First-principles data

1. TaVN2 (Imm2): GGA-PBEsol (remark: doubtful) electronic density of states near the Fermi level (within about 0.2 eV) 0.091 states/eV per atom
2. Zr2TaNbN4 (P-6m2): r²SCAN electronic density of states near the Fermi level (within about 0.2 eV) 0.388 states/eV per atom
3. orthorhombic FePtPdNi (Pmmm, orthorhombic): GGA-PBE electronic density of states near the Fermi level (within about 0.2 eV) 0.782 states/eV per atom, mean magnitude of the group velocity on the Fermi surface 3.445 10⁵ m/s, spin polarization P close to the Fermi level -52.91 %, maximum local spin moment 3.126 μB
4. W3Mo (Cmmm): PW91 electronic density of states near the Fermi level (within about 0.2 eV) 0.507 states/eV per atom, mean magnitude of the group velocity on the Fermi surface 7.374 10⁵ m/s
5. ZrSnSe4, atomically thin sheet, lattice fixed to that of TiSnSe4: GGA-PBE electronic density of states near the Fermi level (within about 0.2 eV) 0.181 states/eV per atom
6. TiWN2 (P-6m2): BLYP+SOC electronic density of states near the Fermi level (within about 0.2 eV) 0.242 states/eV per atom, mean magnitude of the group velocity on the Fermi surface 2.207 10⁵ m/s
7. cubic Ca3Pb (Pm-3m, cubic), -1.6% uniaxial strain parallel to [001]: AM05 (remark: doubtful) electronic density of states near the Fermi level (within about 0.2 eV) 0.287 states/eV per atom
8. monoclinic Zr6Al2CO (C2/m, monoclinic), under biaxial strain of +2.4% in the (001) plane: WC electronic density of states near the Fermi level (within about 0.2 eV) 0.650 states/eV per atom